We ran rev-vdW-DF2 on ring cleavage of surface-bound cyclo[CCCHCHCH] to give the open-chain species CHCHCHCC* on Mo(111) and found that its d(C–C) at the saddle point for the bond being cleaved is 1.89 Å, its ν$_{imag}$ of the transition state (magnitude, slab frozen) is 381 cm-1, its net QTAIM charge on the adsorbate in the transition state is -1.80 e and its zero-point energy correction to the forward activation energy is -0.09 eV.